Computed values

[HSE06+D3] hexagonal barium dihydride (P63/mmc): optical dielectric constant = 4.10, lowest optical phonon frequency at Γ = 67 cm⁻¹, highest phonon frequency at Γ with the non-analytical term correction = 1060 cm⁻¹
[HSE06] trigonal Tb5O4I3Cl4 (P3) (remark: 4f levels left out): computed E_gap = 3.98 eV
[r2SCAN] tetragonal ZrIn (P4/mmm): net spin moment = 0.00 μ_B/atom
[PBEsol] rhombohedral Tc3Pt4B2 (R-3m): average volume per atom = 12.7 Å³/atom
[r²SCAN, from the optical spectrum] B2 CoGa (Pm-3m): intraband plasma energy ħω_p = 4.63 eV
[r2SCAN] orthorhombic PdNb2O6 (Immm): optical dielectric constant = 7.49, minimum optical vibrational frequency = -214 cm⁻¹, highest phonon frequency at Γ with the non-analytical term correction = 858 cm⁻¹
[r2SCAN] tetragonal yttrium orthoniobate (I41/a): heat of formation = -3.46 eV atom⁻¹
[PBEsol] monoclinic NaNbO2(OH)2 (Pc): computed direct gap Eg^dir = 3.42 eV